## NbWSi2C4 in P3m1, (11-20) surface, 7.8 Å film
DFT-PBEsol results
work function: 4.3 eV

## Pb6SSe2Te3 in P3m1, trigonal, neutral vacant lead site (VPb) (site 4 of 6), periodic cell with 36 atoms
hybrid DFT (HSE06) results
computed widest gap near the Fermi level: 0.830 eV
computed gap between filled and empty levels: 0.000 eV

## PdNi3 in R-3m, rhombohedral, (11-20) facet, 7.7 Å thin film
vdW-DF2 results
remark: doubtful: it includes the strain energy of another functional's geometry
surface energy: 1.2 J/m²

## Pb2Sn2SeS2Te in Amm2
rVV10 results
volume: 29 Å³ per atom

## Ca2Ag3AlSn4 in P-4m2, neutral Ca vacancy, 30-atom cell
hybrid DFT (HSE06) results
density of states within about 0.4 eV of the Fermi level: 0.234 states/eV per atom

## TlNi3O6 in C2/m, monoclinic, (010) facet, 16.9 Å thin film
BEEF-vdW results
work function: 5.7 eV

## Sr2TiAlO6 in Fm-3m, neutral O vacancy, 40-atom cell, from the pure elements
DFT-PBEsol results
defect formation energy: 0.3 eV

## BaNi4O8 in R-3m, rhombohedral, tin atom occupying a nickel lattice site (SnNi) (site 1 of 2), site fraction 1/8
OFR2 results
remark: doubtful: the cells may differ in a second way, such as a distortion that only some of them made, so their differences needn't come from the stated change
density of states within about 0.4 eV of the Fermi level: 0.374 states/eV per atom
spin polarisation near the Fermi level: 74.49 %

## Nb3Ir in Pm-3n, Zn substituting for Ir, 1 in 8
HLE17 results
density of states within about 0.4 eV of the Fermi level: 0.959 states/eV per atom

## ScPd2Pb in Fm-3m, cubic, neutral antisite lead on the scandium sublattice (PbSc), periodic cell with 32 atoms
rMS-RPBEl results
density of states within about 0.4 eV of the Fermi level: 0.454 states/eV per atom

## Pt4S3Se4Te in Cm, monoclinic, neutral vacant selenium site (VSe) (site 1 of 4), periodic cell with 24 atoms
rVV10 results
remark: doubtful: it relaxed to a cell whose proportions differ from the given one's by over 8%
density of states within about 0.4 eV of the Fermi level: 0.317 states/eV per atom

## NaRhS2 in P-3m1, (11-20) surface, 9.0 Å film
DFT (r2SCAN) results
mean distance to the nearest neighbour: 2.429 Å
distance between the film's outermost nuclei: 7.397 Å
shortest distance between two atoms: 2.248 Å